Q: What does transition-state theory on r²SCAN+rVV10 give for the reaction [C6H6N]* + InCp → C5H5* + [C6H6N]In (InCp = (cyclopentadienyl)indium) at a full inhibitor layer of aniline (bound by aniline → C6H6N* + ½ H2; 4.5 per nm²) on clean (100) surface of TiN (in-plane cell area 1.78 nm², pressure of the gas 10 Pa) (remark: not checked against measurements; from a constrained structure, not a true saddle; its electronic state is in doubt; the final products' energy is unknown; with estimated vibrations)?
A: The log10 of the net rate per site in s⁻¹, ignoring competing reactions (150 °C) is -44.4, the log10 of the net rate per site in s⁻¹, ignoring competing reactions (250 °C) is -35.9 and the log10 of the net rate per site in s⁻¹, ignoring competing reactions (350 °C) is -30.0.

Q: What does transition-state theory on rev-vdW-DF2//r²SCAN+rVV10 give for the reaction [C4H9S]* + HfCp(OMe)3 → OMe* + [C4H9S]Hf(C5H5)(OMe)2 (HfCp(OMe)3 = (cyclopentadienyl)trimethoxohafnium) at a full inhibitor layer of butanethiol (bound by BuSH + OH* → C4H9S* + H2O; 3.3 per nm²), less one molecule per cell, on amorphous HfO2 with 6.7 OH per nm² (1.19 nm² cell, gas at 10 Pa) (remark: not checked against measurements; no saddle was found; one patch of a glass that a learned potential made; the products lie above the transition state; with estimated vibrations)?
A: The log10 of the net rate per site in s⁻¹, ignoring competing reactions (150 °C) is -9.5, the log10 of the net rate per site in s⁻¹, ignoring competing reactions (250 °C) is -6.9 and the log10 of the net rate per site in s⁻¹, ignoring competing reactions (350 °C) is -5.1.

Q: What does transition-state theory on r²SCAN+rVV10 give for MoO2Cl2 adsorbed on a full inhibitor layer of (dimethylamino)trimethylsilane (bound by SiMe3(NMe2) → SiC5H14N* + ½ H2; 2.2 per nm²), less one molecule per cell, on clean ruthenium (10-10) surface (in-plane cell area 0.92 nm², pressure of the gas 10 Pa) (remark: not checked against measurements; r2SCAN+rVV10's magnetism here may be an artefact; with estimated vibrations)?
A: The log10 of the equilibrium fractional coverage by the intact molecule, ignoring reactions (400 °C) is 0.0.

Q: What does RPBE//r²SCAN+rVV10 give for the reaction Hf(NMe2)4 → C8H23HfN4* + H* (by C-H scission, with the H going to the surface's N; Hf(NMe2)4 = tetrakis(dimethylamido)hafnium) on bare c-TaN(100) (distorted) (1.54 nm² supercell) (remark: not checked against measurements; a structure isn't fully relaxed; its electronic state is in doubt; the ideal slab's distortion is peculiar to this cell)?
A: The reaction energy (from the separated reactants to the adsorbed products) is 1.10 eV.

Task: estimate the r²SCAN+rVV10 result for the reaction [C3H7O]* + HfCp(NMe2)3 → NMe2* + [C3H7O]Hf(C5H5)(NMe2)2 (HfCp(NMe2)3 = (cyclopentadienyl)tris(dimethylamido)hafnium) at a full inhibitor layer of isopropanol (bound by iPrOH → C3H7O* + ½ H2; 3.4 per nm²), less one molecule per cell, on bare Cu(111) (1.48 nm² cell).
Answer: Bader charge of the reacting Cu atom at the transition state 0.21 e, Bader charge of the reacting O atom at the transition state -1.19 e, Bader charge of the reacting Hf atom at the transition state 2.42 e and Bader charge of the reacting N atom at the transition state -1.10 e

Task: estimate the optB88-vdW//r²SCAN+rVV10 result for the reaction Ru(dmpd)* + H2 → RuH(dmpd)* + H* (with that H on an atom that held the fragment) on hydroxylated monoclinic ZrO2(-111), with 4.5 bridging OH per nm², carrying the product of O-H* + Ru(dmpd)2 → O-Ru(dmpd)* + Hdmpd (1.33 nm² supercell) (remark: not checked against measurements; the precursor's own reaction is doubtful).
Answer: transition-state energy (relative to the separated reactants) 0.49 eV and reaction energy (from the separated reactants to the adsorbed products) -0.19 eV

Task: estimate the transition-state theory on r²SCAN+rVV10 result for the reaction MoOCl4 → MoOCl3* + Cl* at a full inhibitor layer of aniline (bound by aniline → C6H6N* + ½ H2; 2.7 per nm²), less one molecule per cell, on clean tungsten (110) surface (in-plane cell area 1.48 nm², pressure of the gas 10 Pa) (remark: not checked against measurements; from a constrained structure, not a true saddle; the product can fall back, so it assumes a further step that takes 1 s; with estimated vibrations).
Answer: log10 of the net rate per site in s⁻¹, ignoring competing reactions (250 °C) -1.6, log10 of the net rate per site in s⁻¹, ignoring competing reactions (400 °C) -1.3 and log10 of the net rate per site in s⁻¹, ignoring competing reactions (550 °C) -1.0

Task: estimate the r²SCAN+rVV10 result for the reaction Si-H* + Mo(NtBu)2(NMe2)2 → Si-(Mo(NtBu)2(NMe2)2·H)* (Mo(NtBu)2(NMe2)2 = bis(tert-butylimido)bis(dimethylamido)molybdenum) on Si(100)-2×1:H, with a single H on every dimer atom (2.36 nm² supercell) (remark: this method missed its lab check on barriers).
Answer: activation barrier (from the adsorbed state) 1.20 eV and transition-state energy (relative to the separated reactants) 0.52 eV

Task: estimate the optB88-vdW//r²SCAN+rVV10 result for the reaction O-H* + HfCl4 → O-HfCl3* + HCl at a full inhibitor layer of (tert-butyl)(dimethylamino)dimethylsilane (bound by SiMe2(tBu)(NMe2) + H* → SiC6H15* + C2H7N; 2.1 per nm²), less one molecule per cell, on a-SiO2 slab with 4.1 surface OH per nm² (1.45 nm² supercell) (remark: not checked against measurements; one patch of a glass that a learned potential made; the slab has a lower form).
Answer: transition-state energy (relative to the separated reactants) -0.64 eV, activation barrier (from the adsorbed state) 0.55 eV, shift of the transition-state energy by the inhibitor (inhibited less uninhibited surface, each at its best site) 0.05 eV, reaction energy (from the separated reactants to the adsorbed products) -0.80 eV and reaction energy (from the separated reactants to the separated products) -0.55 eV

Task: estimate the transition-state theory on HSE06-D3(BJ)//r²SCAN+rVV10 result for H2 adsorbed on a full inhibitor layer of trimethoxy(phenyl)silane (bound by SiPh(OMe)3 + H* → SiC8H11O2* + CH4O; 1.8 per nm²) on a-Al2O3 slab with 7.2 surface OH per nm² (in-plane cell area 1.11 nm², pressure of the gas 10 Pa) (remark: r2SCAN+rVV10 missed its lab check on layers' densities and losses; one patch of a glass that a learned potential made; the slab has a lower form).
Answer: log10 of the equilibrium fractional coverage by the intact molecule, ignoring reactions (250 °C) -8.4

Q: What does optB88-vdW//r²SCAN+rVV10 give for the reaction Ru(EtCp)* + H2 → RuH(EtCp)* + H* (with that H on an atom that held the fragment) on amorphous Ta2O5 with 4.7 OH per nm² after the reaction O-H* + Ru(EtCp)(dmpd) → O-Ru(EtCp)* + Hdmpd (1.27 nm² supercell) (remark: not checked against measurements; one patch of a glass that a learned potential made; the precursor's own reaction is doubtful; the slab has a lower form)?
A: The transition-state energy (relative to the separated reactants) is 0.87 eV and the reaction energy (from the separated reactants to the adsorbed products) is 0.22 eV.

Q: What does transition-state theory on rev-vdW-DF2//r²SCAN+rVV10 give for the reaction O-H* + Mo(NMe2)4 → O-Mo(NMe2)3* + HNMe2 (Mo(NMe2)4 = tetrakis(dimethylamido)molybdenum) on disordered RuO2 layer on Ru(0001), with 3.8 OH per nm² (a model of ruthenium's native oxide) (in-plane cell area 1.57 nm², pressure of the gas 10 Pa) (remark: this method missed its lab check on sticking probabilities; a lower path may exist; its electronic state is in doubt; one patch of a glass that a learned potential made)?
A: The log10 of the reverse rate constant in s⁻¹ (250 °C) is 10.8 and the log10 of the reaction probability per collision (250 °C) is 0.0.

Task: estimate the transition-state theory on optB88-vdW//r²SCAN+rVV10 result for tetrakis(dimethylamido)hafnium adsorbed on a full inhibitor layer of aniline (bound by aniline → C6H6N* + ½ H2; 3.4 per nm²) on bare WC(0001), ending in W (0.88 nm² cell) (remark: not checked against measurements; crowded by its periodic images; the layer has a lower form; with estimated vibrations).
Answer: Arrhenius activation energy of molecular desorption (250 °C) 1.11 eV, log10 of the rate constant of molecular desorption in s⁻¹ (150 °C) 5.8, log10 of the rate constant of molecular desorption in s⁻¹ (250 °C) 8.4 and log10 of the rate constant of molecular desorption in s⁻¹ (350 °C) 10.1

Q: What does rev-vdW-DF2//r²SCAN+rVV10 give for the reaction HfCp(NMe2)3 → Hf(C5H5)(NMe2)2* + NMe2* (HfCp(NMe2)3 = (cyclopentadienyl)tris(dimethylamido)hafnium) on clean (110) surface of NiAl (0.92 nm² supercell) (remark: r2SCAN+rVV10 missed its lab check on barriers; crowded by its periodic images; the saddle may be that of another motion)?
A: The activation barrier (from the adsorbed state) is 0.58 eV and the transition-state energy (relative to the separated reactants) is -0.68 eV.

Task: estimate the rev-vdW-DF2//r²SCAN+rVV10 result for the reaction Ru(PhEt)(Et-chd) → Ru(PhEt)* + Et-chd (with further changes of bonds; Ru(PhEt)(Et-chd) = (1-ethyl-1,4-cyclohexadiene)(ethylbenzene)ruthenium) on 4H-SiC(0001) surface with one OH group bonded to each topmost Si (0.98 nm² supercell) (remark: not checked against measurements; on the hexagonally stacked one of this polytype's two terraces; other bonds change too).
Answer: reaction energy (from the separated reactants to the separated products) 1.89 eV

Q: What does transition-state theory on r²SCAN+rVV10 give for H2 adsorbed on amorphous Si3N4 with 4.3 NH2 and 4.3 NH per nm², carrying the product of N-H* + MoO2(acac)2 → N-MoO2(acac)* + Hacac (2.33 nm² supercell) (remark: not checked against measurements; one patch of a glass that a learned potential made; the precursor's own reaction is doubtful; the reference surface relaxed to a lower form; the slab has a lower form)?
A: The log10 of the prefactor of molecular desorption in s⁻¹ (250 °C) is 12.4, the log10 of the rate constant of molecular desorption in s⁻¹ (150 °C) is 12.7, the log10 of the rate constant of molecular desorption in s⁻¹ (250 °C) is 12.6, the log10 of the rate constant of molecular desorption in s⁻¹ (350 °C) is 12.6 and the log10 of the rate constant of molecular desorption in s⁻¹ (450 °C) is 12.5.

Q: What does transition-state theory on r²SCAN+rVV10 give for the reaction Hf(NMe2)4 → C8H23HfN4* + H* (by C-H scission; Hf(NMe2)4 = tetrakis(dimethylamido)hafnium) at a full inhibitor layer of butanethiol (bound by BuSH → C4H9S* + ½ H2; 7.0 per nm²), less one molecule per cell, on clean rhodium (111) surface (in-plane cell area 0.99 nm², pressure of the gas 10 Pa) (remark: not checked against measurements; a surface atom is drawn up, over an unknown barrier; from a constrained structure, not a true saddle; r2SCAN+rVV10's magnetism here may be an artefact; the reference layer relaxed to a lower form; with estimated vibrations)?
A: The log10 of the prefactor of the reaction from the adsorbed state in s⁻¹ (250 °C) is 8.5 and the log10 of the rate constant of the reaction from the adsorbed state in s⁻¹ (250 °C) is -30.1.

Q: What does transition-state theory on rev-vdW-DF2//r²SCAN+rVV10 give for MoO2Cl2 adsorbed on a full inhibitor layer of butanethiol (bound by BuSH → C4H9S* + ½ H2; 5.9 per nm²), less one molecule per cell, on clean molybdenum (110) surface (1.54 nm² supercell) (remark: not checked against measurements; it binds more strongly between the inhibitors; the adsorbed precursor is ionized, so this holds only at about one per cell; with estimated vibrations)?
A: The Arrhenius activation energy of molecular desorption (400 °C) is 0.60 eV, the log10 of the rate constant of molecular desorption in s⁻¹ (250 °C) is 10.6, the log10 of the rate constant of molecular desorption in s⁻¹ (400 °C) is 11.9 and the log10 of the rate constant of molecular desorption in s⁻¹ (550 °C) is 12.7.

Task: estimate the ωB97M-V//r²SCAN+rVV10 result for GeCl4 adsorbed on (2×1)-reconstructed Si0.5Ge0.5(100) with each dimer atom capped by one H (1.22 nm² supercell) (remark: not checked against measurements; one random arrangement of the alloy).
Answer: molecular adsorption energy (negative if bound) -0.46 eV

Task: estimate the optB88-vdW//r²SCAN+rVV10 result for the reaction O-[C3H9Si]* + Ru(EtCp)2 → O-Ru(EtCp)* + [C3H9Si]EtCp (Ru(EtCp)2 = bis(ethylcyclopentadienyl)ruthenium) at a full inhibitor layer of (dimethylamino)trimethylsilane (bound by SiMe3(NMe2) + H* → SiC3H9* + C2H7N; 2.5 per nm²), less one molecule per cell, on amorphous Si2N2O functionalized with NH2 at 1.7/nm², OH at 3.4/nm² and NH at 3.4/nm² (1.18 nm² supercell) (remark: not checked against measurements; a higher saddle may lie on the way; from a constrained structure, not a true saddle; its edge-sharing tetrahedra may be unusually reactive; one patch of a glass that a learned potential made; the slab has a lower form).
Answer: transition-state energy (relative to the separated reactants) 2.93 eV and activation barrier (from the adsorbed state) 3.91 eV

Task: estimate the transition-state theory on optB88-vdW//r²SCAN+rVV10 result for the reaction Ru(cymene)(C6H7)* + H2 → RuH(C6H7)(cymene·H)* on Cu2O(100) with 5.6 bridging OH per nm² (a model of copper's native oxide), carrying the product of Ru(cymene)(chd) → C16H21Ru* + H* (by C-H scission, and then H2O leaves to the gas, taking the surface's OH with it) (in-plane cell area 1.43 nm², pressure of the gas 10 Pa) (remark: not checked against measurements; a lower path may exist; the precursor's own reaction is doubtful; with estimated vibrations).
Answer: log10 of the rate constant of the reaction from the adsorbed state in s⁻¹ (250 °C) -2.3

Q: What does transition-state theory on HSE06-D3(BJ)//r²SCAN+rVV10 give for MoCl5 adsorbed on wurtzite-phase ZnO(0001) hydroxylated to a coverage of 5.6 bridge-bonded OH per nm² (1.08 nm² supercell) (remark: not checked against measurements; includes a rearrangement of the surface; the polar slab has an unscreened field)?
A: The Arrhenius activation energy of molecular desorption (250 °C) is 5.13 eV, the log10 of the rate constant of molecular desorption in s⁻¹ (150 °C) is -43.2, the log10 of the rate constant of molecular desorption in s⁻¹ (250 °C) is -31.5, the log10 of the rate constant of molecular desorption in s⁻¹ (350 °C) is -23.6 and the log10 of the rate constant of molecular desorption in s⁻¹ (450 °C) is -17.9.

Task: estimate the transition-state theory on HSE06-D3(BJ)//r²SCAN+rVV10 result for the reaction C5H13O3Si* + H* → C5H14O3Si at a full inhibitor layer of trimethoxy(propyl)silane (bound by Si(nPr)(OMe)3 + H* → SiC5H13O2* + CH4O; 2.0 per nm²) on amorphous WO3 with 4.1 OH per nm² (a model of tungsten's native oxide) (1.46 nm² cell) (remark: r2SCAN+rVV10 missed its lab check on layers' densities and losses; one patch of a glass that a learned potential made; other bonds change too; the reference surface relaxed to a lower form).
Answer: log10 of the net rate per site in s⁻¹, ignoring competing reactions (150 °C) -8.5, log10 of the net rate per site in s⁻¹, ignoring competing reactions (250 °C) -4.5, log10 of the net rate per site in s⁻¹, ignoring competing reactions (350 °C) -1.7 and log10 of the net rate per site in s⁻¹, ignoring competing reactions (450 °C) 0.3